Computed values

Crystal & Symmetry & Functional & Remark & Energy of mixing from Ag2ZnGeS4 and Ag2ZnGeSe4 in the I-42m structure [meV/atom] \\
\hline
Ag2 Ge1 S2 Se2 Zn1 & C2, no. 5 & B3LYP & doubtful: it includes the strain energy of another functional's geometry & 4.562 \\